H2S adsorption complex on an amorphous SiO2 surface carrying Si-CH3 groups (4.1 groups/nm²), molecular adsorbate, areal density 0.69 nm⁻² by r2SCAN+rVV10 (remark: one small patch, and a learned potential made the glass) → net Bader charge on the adsorbate 0.01 e, vacuum level shift on adsorption 0.16 eV
CHC(O)NC adsorbed on Ru(10-15) by rev-vdW-DF2 → net Bader charge on the adsorbate -1.46 e, work function change on adsorption (one adsorbate per 1.35 nm²) 0.01 eV, highest harmonic wavenumber of the adsorbate 2909 cm-1
CH2N adsorbed on the Mo (321) facet by rev-vdW-DF2 → net Bader charge on the adsorbate -1.22 e, work function change on adsorption (one adsorbate per 1.11 nm²) -0.09 eV, highest harmonic wavenumber of the adsorbate 2758 cm-1
CF3COOH adsorbed on bare Ir(111), coverage 0.98 per nm², intact by r2SCAN+rVV10 → net Bader charge on the adsorbate -0.64 e, work function change on adsorption 0.03 eV
acetone adsorbed on bare Rh(111), coverage 1.01 per nm², intact by r2SCAN+rVV10 → net Bader charge on the adsorbate -0.43 e, work function change on adsorption -0.57 eV
SiMe3(OH) adsorbed on fluorinated α-Al2O3(0001), with 15.3 bridging F per nm², molecular adsorbate, areal density 0.73 nm⁻² by r2SCAN+rVV10 → net Bader charge on the adsorbate 0.02 e, vacuum level shift on adsorption -0.27 eV